Simulation summary

crystal & case & method & remark & result \\
\hline
amorphous In2O3 & O atom (bonded to 3 In; 3.48 Å from the defect) at interstitial H (charge -1; as a hydroxyl; nearest metals In at 2.7 Å, In at 2.7 Å, In at 2.8 Å, In at 3.0 Å and In at 3.1 Å) & LAK on r²SCAN geometries & such values missed their lab check; a learned potential made the glass; it may ionize in a larger cell; metals trap two of the electrons, and in HSE06 such forms are almost never as stable as charge +1 & quadrupole coupling C_Q of ¹⁷O 4.25 MHz \\
In-Ga-Zn oxide (amorphous, 1:3:6 metal atomic ratio) & O atom (bonded to 1 In, 1 Ga and 1 Zn; to 1 In and 2 Ga without the defect; 3.18 Å from the defect) at an O vacancy holding one H (charge +1; as H on metal; the missing O was bonded to 2 In, 1 Ga and 1 Zn; nearest metals In at 1.8 Å, Zn at 2.2 Å, Ga at 2.2 Å, In at 2.5 Å and Zn at 3.4 Å) & r2SCAN & such values missed their lab check; a learned potential made the glass; includes a lasting rearrangement of the glass & quadrupole coupling C_Q of ¹⁷O 3.69 MHz; field-gradient asymmetry η 0.64 \\
a-InGaZnO4 (low density, 4.75 g/cc) & O atom (bonded to 2 Ga and 1 Zn; 3.98 Å from the defect) at interstitial H (charge -1; as H on metal; nearest metals Ga at 1.6 Å, Zn at 2.4 Å, Ga at 3.3 Å, Zn at 3.4 Å and Zn at 3.5 Å) & LAK on r²SCAN geometries & such values missed their lab check; a learned potential made the glass; usually not the lowest form at this charge & quadrupole coupling C_Q of ¹⁷O 4.60 MHz \\
In-Ga-Zn oxide (amorphous, 1:1:4 metal atomic ratio) & O atom (bonded to 1 In, 1 Ga and 1 Zn; 2.77 Å from the defect) at interstitial H (charge -1; as a hydroxyl; nearest metals Zn at 2.3 Å, In at 2.6 Å, Ga at 2.7 Å, In at 2.8 Å and Ga at 2.8 Å) & LAK on r²SCAN geometries & such values missed their lab check; a learned potential made the glass; it may ionize in a larger cell; metals trap two of the electrons, and in HSE06 such forms are almost never as stable as charge +1 & quadrupole coupling C_Q of ¹⁷O 4.23 MHz \\
amorphous oxide of In and Ga in the atomic ratio 1:1 & O atom (bonded to 1 In and 2 Ga; to 2 In and 2 Ga without the defect; 3.51 Å from the defect) at an O vacancy holding one H (charge +1; as H on metal; the missing O was bonded to 3 In and 1 Ga; nearest metals Ga at 1.8 Å, In at 2.3 Å, In at 2.4 Å, Ga at 3.2 Å and In at 3.3 Å) & HSE06 on r²SCAN geometries & such values missed their lab check; a learned potential made the glass & quadrupole coupling C_Q of ¹⁷O 2.97 MHz \\
In-Ga-Zn oxide (amorphous, 4:2:3 metal atomic ratio) & O atom (bonded to 4 In; 3.19 Å from the defect) at interstitial H (charge +1; as a hydroxyl; nearest metals In at 2.6 Å, In at 2.6 Å, In at 2.7 Å, Ga at 2.8 Å and In at 3.0 Å) & LAK on r²SCAN geometries & such values missed their lab check; a learned potential made the glass & quadrupole coupling C_Q of ¹⁷O 2.65 MHz \\
In-Ga-Zn oxide (amorphous, 2:1:2 metal atomic ratio) & O atom (bonded to 2 In, 1 Ga and 1 Zn; 3.67 Å from the defect) at interstitial H (charge -1; as a hydroxyl; nearest metals Ga at 2.3 Å, In at 2.4 Å, In at 2.6 Å, Zn at 2.7 Å and In at 2.9 Å) & r2SCAN & such values missed their lab check; a learned potential made the glass; metals trap two of the electrons, and in HSE06 such forms are almost never as stable as charge +1 & quadrupole coupling C_Q of ¹⁷O -1.87 MHz; field-gradient asymmetry η 0.61 \\
In-Ga-Zn oxide (amorphous, 3:1:1 metal atomic ratio) & O atom (bonded to 3 In and 1 Zn at 2.07 to 2.15 Å), pristine, quenched model 4 & HSE06 on r²SCAN geometries & such values missed their lab check; a learned potential made the glass & quadrupole coupling C_Q of ¹⁷O 3.02 MHz \\
In-Ga-Zn oxide (amorphous, 2:1:3 metal atomic ratio) & O atom (bonded to 1 In and 3 Zn; 3.58 Å from the defect) at an O vacancy holding one H (charge +1; as H on metal; the missing O was bonded to 2 In, 1 Ga and 1 Zn; nearest metals In at 2.1 Å, In at 2.3 Å, Ga at 2.3 Å, Zn at 3.0 Å and Zn at 3.4 Å) & r2SCAN & such values missed their lab check; a learned potential made the glass & quadrupole coupling C_Q of ¹⁷O -1.87 MHz; field-gradient asymmetry η 0.10 \\
amorphous oxide of In and Ga in the atomic ratio 3:1 & O atom (bonded to 3 In; 3.61 Å from the defect) at an O vacancy holding one H (charge +1; as H on metal; the missing O was bonded to 3 In and 1 Ga; nearest metals In at 2.1 Å, In at 2.4 Å, In at 2.5 Å, Ga at 3.2 Å and Ga at 3.4 Å) & LAK on r²SCAN geometries & such values missed their lab check; a learned potential made the glass; includes a lasting rearrangement of the glass & quadrupole coupling C_Q of ¹⁷O 3.78 MHz \\
amorphous In-Ga-Zn oxide (In:Ga:Zn = 2:2:1) & O atom (bonded to 2 In, 1 Ga and 1 Zn; 2.85 Å from the defect) at interstitial H (charge -1; as H on metal; nearest metals Ga at 1.8 Å, In at 2.0 Å, In at 2.7 Å, In at 3.0 Å and Ga at 3.0 Å) & HSE06 on r²SCAN geometries & such values missed their lab check; a learned potential made the glass; usually not the lowest form at this charge & quadrupole coupling C_Q of ¹⁷O 4.23 MHz \\
amorphous In-Ga-Zn oxide (In:Ga:Zn = 3:1:2) & O atom (bonded to 3 In and 1 Zn at 2.10 to 2.35 Å), defect-free, quenched sample 2 & HSE06 on r²SCAN geometries & such values missed their lab check; a learned potential made the glass; the sign means little, as η is near 1 & quadrupole coupling C_Q of ¹⁷O -1.47 MHz \\
In-Ga-Zn oxide (amorphous, 2:1:1 metal atomic ratio) & O atom (bonded to 3 In and 1 Ga at 1.87 to 2.34 Å), pristine, quenched model 6 & r²SCAN with semicore states & such values missed their lab check; a learned potential made the glass & quadrupole coupling C_Q of ¹⁷O -3.58 MHz \\
amorphous In-Ga-Zn oxide (In:Ga:Zn = 4:1:1) & O atom (bonded to 2 In and 1 Ga at 1.81 to 2.15 Å), defect-free, quenched sample 2 & HSE06 on r²SCAN geometries & such values missed their lab check; a learned potential made the glass & quadrupole coupling C_Q of ¹⁷O 6.02 MHz \\
In-Ga-Zn oxide (amorphous, 5:1:3 metal atomic ratio) & O atom (bonded to 2 In and 2 Zn; 3.42 Å from the defect) at an O vacancy (charge 0; the missing O was bonded to 4 In; nearest metals In at 1.7 Å, In at 1.9 Å, In at 2.1 Å, In at 2.6 Å and Zn at 3.2 Å) & r2SCAN & such values missed their lab check; a learned potential made the glass; it may ionize in a larger cell & quadrupole coupling C_Q of ¹⁷O -2.56 MHz; field-gradient asymmetry η 0.53 \\
amorphous oxide of In and Zn in the atomic ratio 1:3 & O atom (bonded to 1 In and 3 Zn at 1.92 to 2.18 Å), pristine, quenched model 1 & r2SCAN & such values missed their lab check; a learned potential made the glass & quadrupole coupling C_Q of ¹⁷O 3.48 MHz; field-gradient asymmetry η 0.34 \\
In-Ga-Zn oxide (amorphous, 2:3:1 metal atomic ratio) & O atom (bonded to 2 In and 1 Ga at 1.87 to 2.20 Å), pristine, quenched model 1 & r²SCAN with semicore states & such values missed their lab check; a learned potential made the glass & quadrupole coupling C_Q of ¹⁷O 5.30 MHz \\
amorphous In-Zn oxide (In:Zn = 1:1) & O atom (bonded to 2 In and 2 Zn at 1.94 to 2.18 Å) (the higher in coupling of 2 such), defect-free, quenched sample 2 & r2SCAN & such values missed their lab check; a learned potential made the glass & quadrupole coupling C_Q of ¹⁷O 2.74 MHz; field-gradient asymmetry η 0.38 \\
In-Ga-Zn oxide (amorphous, 5:1:6 metal atomic ratio) & O atom (neighbours Zn at 1.97 Å (which has 5 O), Zn at 1.98 Å (3 O), In at 2.06 Å (5 O), Zn at 2.43 Å (4 O); 2.81 Å from the defect) at interstitial H (charge -1; as H on metal; nearest metals Zn at 1.6 Å, Zn at 1.7 Å, In at 2.7 Å, In at 3.4 Å and Ga at 3.6 Å) & LAK on r²SCAN geometries & such values missed their lab check; a learned potential made the glass; usually not the lowest form at this charge; includes a lasting rearrangement of the glass & quadrupole coupling C_Q of ¹⁷O 3.97 MHz; field-gradient asymmetry η 0.70 \\
amorphous oxide of In and Ga in the atomic ratio 1:5 & O atom (bonded to 3 Ga; 3.51 Å from the defect) at an O vacancy (charge +2; the missing O was bonded to 3 Ga; nearest metals Ga at 1.7 Å, Ga at 2.1 Å, Ga at 2.2 Å, Ga at 2.4 Å and Ga at 3.2 Å) & LAK on r²SCAN geometries & such values missed their lab check; a learned potential made the glass & quadrupole coupling C_Q of ¹⁷O 5.47 MHz \\
amorphous oxide of Ga and Zn in the atomic ratio 5:1 & O atom (bonded to 3 Ga; 3.62 Å from the defect) at an O vacancy (charge +2; the missing O was bonded to 4 Ga; nearest metals Ga at 1.9 Å, Ga at 2.1 Å, Ga at 2.2 Å, Ga at 2.4 Å and Ga at 3.6 Å) & LAK on r²SCAN geometries & such values missed their lab check; a learned potential made the glass & quadrupole coupling C_Q of ¹⁷O 5.45 MHz \\
amorphous oxide of Ga and Zn in the atomic ratio 1:2 & O atom (bonded to 1 Ga and 2 Zn; 3.75 Å from the defect) at an O vacancy (charge 0; the missing O was bonded to 1 Ga and 2 Zn; nearest metals Zn at 1.4 Å, Ga at 1.5 Å, Zn at 2.2 Å, Ga at 3.2 Å and Ga at 3.5 Å) & LAK on r²SCAN geometries & such values missed their lab check; a learned potential made the glass & quadrupole coupling C_Q of ¹⁷O 5.43 MHz \\
amorphous In-Ga-Zn oxide (In:Ga:Zn = 10:1:1) & O atom (bonded to 4 In; 2.72 Å from the defect) at an O vacancy (charge 0; the missing O was bonded to 4 In; nearest metals In at 1.9 Å, In at 2.1 Å, In at 2.3 Å, In at 2.3 Å and In at 3.4 Å) & HSE06 on r²SCAN geometries & such values missed their lab check; a learned potential made the glass & quadrupole coupling C_Q of ¹⁷O -2.20 MHz \\
In-Ga-Zn oxide (amorphous, 1:2:1 metal atomic ratio) & O atom (bonded to 1 In, 1 Ga and 1 Zn; 3.50 Å from the defect) at an O vacancy (charge +2; the missing O was bonded to 3 In; nearest metals In at 2.3 Å, In at 2.5 Å, In at 2.7 Å, Ga at 3.3 Å and Ga at 3.9 Å) & HSE06 on r²SCAN geometries & such values missed their lab check; a learned potential made the glass & quadrupole coupling C_Q of ¹⁷O 4.78 MHz \\